First-principles data

COH* dissociation to CO* + H* at the (100) surface of iridium / harmonic transition-state theory on optB88-vdW//rev-vdW-DF2 (remark: the same calculation in rev-vdW-DF2 missed its lab check on barriers) / decadic logarithm of the forward rate coefficient in s⁻¹ at 200 °C 5.3 / decadic logarithm of the forward rate coefficient in s⁻¹ at 300 °C 6.5 / decadic logarithm of the forward rate coefficient in s⁻¹ at 400 °C 7.4 / 300 °C reverse rate constant per site at unit coverages, log10(k/s⁻¹) -3.0
the reaction AlH3(N(CH3)3)* → AlH2(N(CH3)3)* + H* on Ru(0001) precovered with 1.3 hfac per nm², 1.59 nm² cell, hfac: hexafluoroacetylacetonate / harmonic transition-state theory on rev-vdW-DF2 (remark: this method missed its lab check on clean surfaces' barriers; it may split as it lands; may be too fast, as any rise to the separated fragments isn't counted) / decadic logarithm of the forward rate coefficient in s⁻¹ at 200 °C 12.9 / decadic logarithm of the forward rate coefficient in s⁻¹ at 300 °C 13.0 / decadic logarithm of the forward rate coefficient in s⁻¹ at 400 °C 13.1